Compound	Case	Functional	Remark	Result
Mo(110) with a terrace F coverage of 0.9 nm⁻²	etch step *MoOF + *F → MoOF2(g) (the Mo is an adatom, and takes F from the terrace), 1.12 nm² cell	rev-vdW-DF2//r2SCAN+rVV10	not checked against measurements	activation barrier 0.81 eV; reverse barrier (from the adsorbed products) 0.34 eV
H2Se adsorption on OH- and H-covered Si(100)-2×1, one OH and one H per dimer, all OH on the same side of the row	coverage 0.85 per nm², intact	HSE06-D3//r2SCAN+rVV10	not checked against measurements	adsorption energy (negative if bound) -0.44 eV
gaseous FeCl3⁺	quintet, cation of: iron trichloride	ωB97X-D3(BJ)	a ground state's spin is unsure	zero-point energy 0.089 eV
wurtzite Al0.67Sc0.33N with Hf on 18.8% of the cation sites and compensating vacancies on 6.25% of the cation sites	stress-free, one quasi-random Al20Sc16Hf9N48 cell, single domain	HSE	the same calculation in r2SCAN+rVV10 missed its lab check	piezoelectric constant d33 168.0 pm/V; piezoelectric constant d31 -56.1 pm/V; piezoelectric constant d15 -0.3 pm/V; piezoelectric constant d33,f of a clamped film (along c) 43.99 pm/V
low-cristobalite SiO2(101) (single-silanol coverage: 4.9 nm⁻²)	band of the umbrella of CH3 bonded to O (2 modes per cell) at the reacting site after the step O-H* + SiPh(OMe)3 → O-SiPh(OMe)2* + MeOH, 1.6 nm² cell	r2SCAN+rVV10	such values missed their lab check in r2SCAN+rVV10; the product may have lower forms	harmonic wavenumber (intensity-weighted mean) 1474 cm-1; harmonic wavenumber with D in place of H 1110 cm-1
*C6H6 + *O → *cyclo[CCHCHCHCHCH] + *OH on the (111) facet of Rh	-	RPBE//rev-vdW-DF2	not checked against measurements	reaction energy (each species adsorbed separately) 1.00 eV
amorphous InGaZnO4 of low density (4.75 g/cm³)	Ga atom (bonded to 4 O at 1.80 to 1.95 Å), defect-free, quenched sample 4	LAK on r2SCAN geometries	such values missed their lab check; a learned potential made the glass	quadrupole coupling C_Q of ⁷¹Ga -23.2 MHz
transfer of one oxygen atom from adsorbed RuO(acac) to the Ru(10-15) surface to leave adsorbed Ru(acac)	acac: acetylacetonate	harmonic transition-state theory on r2SCAN+rVV10//rev-vdW-DF2	the same calculation in rev-vdW-DF2 missed its lab check on barriers	log10 of the forward rate constant in s⁻¹ (200 °C) 5.8; log10 of the forward rate constant in s⁻¹ (300 °C) 7.1; log10 of the forward rate constant in s⁻¹ (400 °C) 8.0; log10 of the backward rate constant in s⁻¹ (300 °C, per site at unit coverages) 3.3
the gas-phase dissociative electron attachment e⁻ + SiMe3(nBu) → SiMe2(nBu) + CH3⁻	-	r2SCAN-D4//ωB97X-D3(BJ)	not checked against measurements	thermochemical threshold energy at 0 K 3.76 eV
gas-phase protolysis Cu(iPr-amd) + N2H4 → Cu(NH2NH) + HiPr-amd	HiPr-amd: N,N'-diisopropylacetamidine, iPr-amd: N,N'-diisopropylacetamidinate	ωB97X-D3(BJ)	-	Cu-N distance (reacting bond in the first reactant) 2.02 Å; Cu-N Mayer bond order (reacting bond in the first reactant) 0.97; Hirshfeld charge on the Cu in the first reactant 0.36 e; H-N distance (reacting bond in the second reactant) 1.02 Å; H-N Mayer bond order (reacting bond in the second reactant) 0.99
gas-phase reaction ZnEtCl → ZnCl + Et	-	a collision-limit estimate on ωB97M-V//PBE0-D3(BJ)	not checked against measurements	log10 of an upper bound on the high-pressure rate constant in s⁻¹ (200 °C) -13.1; log10 of an upper bound on the high-pressure rate constant in s⁻¹ (300 °C) -7.5; log10 of an upper bound on the high-pressure rate constant in s⁻¹ (400 °C) -3.6
InCl3/H/Si0.5Ge0.5(100)-(2×1) with 1 ML H, i.e. one H per surface dimer atom	coverage 0.82 per nm², intact	r2SCAN+rVV10	one random arrangement of the alloy; at best metastable, as a reacted form is lower in r2SCAN+rVV10	shortest bond from adsorbate In to surface H 1.97 Å; largest change in In-Cl bond length on adsorption 0.046 Å